DFT results

| formula | space group | case | method | remark | result |
|---|---|---|---|---|---|
| cubic Laves phase Co₂Ta | - | Ta-site Pt (Pt_Ta), substituted fraction x = 1/8 | mBEEF | - | density of states within about 0.4 eV of the Fermi level 0.999 states/eV per atom; spin polarisation near the Fermi level -4.39 %; net spin moment of the cell 21.14 μB; largest spin moment on one atom 1.465 μB |
| W₂LaSi₂C | P4/mmm | - | MS0 | - | density of states within about 0.4 eV of the Fermi level 0.427 states/eV per atom |
| Sc₆P₂S₃O | P1̄ | - | HSE06 hybrid DFT | - | density of states within about 0.4 eV of the Fermi level 0.305 states/eV per atom |
| Pt₆HfSc | P4/mmm | neutral missing Pt atom (v_Pt) (next to 2 Hf, 8 Pt and 2 Sc), 32-atom simulation cell, with respect to the elemental phases | r2SCAN+SOC | doubtful: it includes the strain energy of another functional's geometry | defect formation energy 2.12 eV |